First-principles data

formula & space group & theory & colour CIELAB (L*) & colour CIELAB (a*) & colour CIELAB (b*) & colour CIELAB (C*) \\
\hline
TaNiAs & Pnma & r2SCAN & 75 & 2 & 2 & 3 \\